CoPt₂Ni₅ intermetallic (space group I4/mmm, #139), +1.5% uniaxial strain along [001]; DFT (PBEsol); electronic density of states near the Fermi level (within about 0.2 eV) 1.389 states/eV per atom; spin polarization P close to the Fermi level -68.40 %; maximum site-projected spin moment 1.856 Bohr magnetons; strain energy 1.161 meV atom⁻¹; applied uniaxial stress (σ > 0 for tension) 2.063 GPa